orthorhombic Mn₂FeO₆ (space group #64), 2D slab, 2 layers; PBE+D3(BJ) (remark: not the ground state); density of electronic states g(E) within roughly 0.2 eV on either side of the Fermi level: 0.545 states/eV per atom; spin polarisation of the electronic states near the Fermi level: -99.98 %; maximum site-projected spin moment: 2.782 μ_B